First-principles data

* amorphous In-Ga-Zn oxide (In:Ga:Zn = 2:3:1), O atom (bonded to 2 Ga and 1 Zn; to 3 Ga without the defect; 2.34 Å from the defect) at an O vacancy (charge +2; the missing O was bonded to 2 In, 1 Ga and 1 Zn; nearest metals In at 2.0 Å, Zn at 2.0 Å, In at 2.4 Å, Ga at 2.6 Å and Ga at 3.6 Å): r²SCAN (remark: such values missed their lab check; a learned potential made the glass) electric quadrupole coupling constant C_Q of the O-17 nucleus 3.92 MHz, electric-field-gradient (EFG) asymmetry η 0.36
* wurtzite gallium(III) nitride, defect pair of B at the Ga position and S at the N position, charge +1, Cs symmetry, atom: the defect's B, with 3 N and 1 S as neighbours: r²SCAN maximum eigenvalue of the atom's 3×3 on-site Hessian block (all other atoms frozen) 20.0 eV/Å², on-site force constant along the intermediate principal axis (all other atoms fixed) 18.7 eV/Å², lowest eigenvalue of the single-atom Hessian (all other atoms frozen) 13.5 eV/Å²
* reaction Ni(CH2CHCH2)Cp(g) + 16 N2O(g) → Ni(s) + 8 CO2(g) + 5 H2(g) + 16 N2(g): rev-vdW-DF2 (remark: this method missed its lab check, putting depositions too far uphill) electronic energy change of the reaction, ΔE -37.17 eV, reaction Gibbs energy at 200 °C with all gaseous species at partial pressures of 1 bar -46.58 eV, reaction Gibbs energy at 300 °C with all gaseous species at partial pressures of 1 bar -48.22 eV, reaction Gibbs energy at 400 °C with all gaseous species at partial pressures of 1 bar -49.91 eV
* bare β-Ga2O3(010), Cl atom (in CH3AlCl; bonded to Al, and to Ga of the surface) of reacted AlMe2Cl (split into CH3AlCl (on Ga and O) and CH3 (on Ga)), coverage 0.73 per nm²: HSE06 ΔSCF on r²SCAN+rVV10 geometries (remark: its lab check passed, but had no case like this; the surface is metastable, as it has a lower form; other products may be lower) BE(Cl 2p3/2) relative to E_vac of the surface prior to adsorption (single-line experimental calibration) 205.88 eV
* perovskite SrZrO3 with 1 La for Sr and 1 Na for Sr in 8 formula units, lowest arrangement found, stress-free, space group Pm, pseudocubic axes a ≤ b ≤ c, single domain at 0 K and fixed strain: PBEsol (remark: the same calculation in r2SCAN+rVV10 missed its lab check; the cell is polar, so this may be a frozen ferroelectric's response) minimum principal static relative permittivity 33.6, middle eigenvalue of the static dielectric tensor 36.8, largest eigenvalue of the static dielectric tensor 40.4
* Al(CH3CH(CH2)CH3)3 adsorbed on Al-terminated RuAl(100) precovered with 2.5 (Cp) per nm², surface cell area 1.61 nm²: rev-vdW-DF2 (remark: this method missed its lab check on clean surfaces) ΔE_ads (negative for stable adsorption) -0.93 eV
* second activated complex formed as H3PO4 splits the titanium–oxygen bond of Ti(OH)3-OTi(OH)3 (a cluster mimicking TiO2) in aqueous solution, 1 further explicit water, etchant at 1 mol/L, a path on which the metal first binds the new group; at this point: H transfer: ωB97M-V/SMD//B3LYP-D4 Wiberg bond index (WBI) for the Ti-O bond to the departing group 0.58, IAO partial charge of the central Ti 1.55 e, charge of the departing O atom in the intrinsic atomic orbital basis -0.78 e
* amorphous SiOCN network in which 11% of the atoms are hydrogen (simulation cell Si40O40N18C10H14), reaction Si-O + H2S → Si-SH + H-O of one molecule with one Si-O bond, single reaction site picked for a low TS: breaking bond 1.63 Å, first shell of attacked Si 4 O, first shell of leaving O 2 Si, angle at leaving atom 156°: r²SCAN+rVV10 (remark: this method missed its lab check on reaction energies; the glass is a bond-switching model) Gibbs free energy of reaction at 25 °C with each gas at 1 bar 0.83 eV, Gibbs free energy of reaction at 400 °C with each gas at 1 bar 1.46 eV, Gibbs free energy of reaction at 900 °C with each gas at 1 bar 2.25 eV
* Sn on In's site near the interface of amorphous Al2O3 on amorphous In3GaZn2O8, 2.4 Å into the amorphous In3GaZn2O8 from interface 1, at a site bonded to 5 O, Fermi level at the VBM of amorphous In3GaZn2O8, against grey Sn and tetragonal In: HISS (remark: one site in one model; a hybrid's energy for a metal is a doubtful reference; not checked against measurements) formation energy (q = +1) -2.67 eV
* hafnium zirconate (HfZrO4) [Pc, #7], defect pair of W at the Hf position and a Hf vacancy, polar orthorhombic phase, Hf and Zr in alternate (001) planes, charge -3, spin 1/2, about C1 symmetry, nucleus: Zr with 7 O at 2.03 to 2.26 Å, 3.42 Å from the atom with the most spin: PBEsol on HSE06 geometries integrated spin magnetization in the atom's Voronoi volume 0.015 electrons
* substitutional Ag on the W site in amorphous Ni55W45, site average: PBEsol on r²SCAN geometries (remark: not checked against measurements; a learned potential made the glass; only 1 site gave a value; sites were chosen for an easy hop of the host's atom) binding energy to a neighboring W vacancy (positive = attractive) 0.26 eV, ΔE‡ for the hop into a neighboring W vacancy 0.31 eV
* wurtzite AlN [P63mc], Si on Al's site next to a vacancy of Al, charge +1, spin 3/2, about C1 symmetry, nucleus: Al with 4 N at 1.87 to 1.89 Å, 1.88 Å from the atom with the most spin: DD-PBE0 on HSE06 geometries (remark: the ground state is unsure) ²⁷Al nuclear quadrupole coupling constant (NQCC) -3.32 MHz, integrated spin magnetization in the atom's Voronoi volume 0.001 electrons
* In-Ga-Zn oxide (amorphous, 1:3:6 metal atomic ratio), O atom (bonded to 1 Ga and 2 Zn; 3.95 Å from the defect) at an O vacancy (charge +2; the missing O was bonded to 1 Ga and 3 Zn; nearest metals Zn at 2.2 Å, Ga at 2.3 Å, Zn at 2.5 Å, Zn at 2.6 Å and Ga at 3.1 Å): r²SCAN (remark: not checked against measurements; a learned potential made the glass; includes a lasting rearrangement of the glass; without the cell's charged background, about 0.2 eV higher per unit of positive charge; with the core hole its sign may differ) initial-state chemical shift of the O 1s binding energy from its mean in the defect-free film -0.37 eV, initial-state O 1s core-level binding energy shift relative to the same atom in the defect-free structure -0.42 eV
* InAl3As4 [P-43m], Ti on In's site, an ordered alloy: DD-RSH-CAM (remark: this method missed its lab check) upper limit of the stable charge-state range 1 e, minimum stable charge q_min -1 e
* In-Ga-Zn oxide (amorphous, 1:3:2 metal atomic ratio), O atom (bonded to 2 In and 1 Ga; 3.02 Å from the defect) at an O vacancy (charge +2; the missing O was bonded to 1 In and 2 Ga; nearest metals In at 2.2 Å, Ga at 2.4 Å, Ga at 2.8 Å, Ga at 2.9 Å and Zn at 3.0 Å): r²SCAN (remark: not checked against measurements; a learned potential made the glass; without the cell's charged background, about 0.2 eV higher per unit of positive charge; with the core hole its sign may differ) initial-state chemical shift of the O 1s binding energy from its mean in the defect-free film -0.26 eV, initial-state O 1s core-level binding energy shift relative to the same atom in the defect-free structure -0.06 eV
* amorphous indium-zinc oxide (1:3 In:Zn), Zn atom (bonded to 4 O; 2.34 Å from the defect) at two interstitial H from a split H2 (charge 0; as one H on metal and a hydroxyl; the metals nearest to either H are Zn at 1.6 Å, Zn at 2.3 Å, Zn at 2.4 Å, Zn at 2.4 Å and Zn at 2.6 Å): HSE06 on r²SCAN geometries (remark: such values missed their lab check; a learned potential made the glass) C_Q (e²qQ/h) of ⁶⁷Zn 26.3 MHz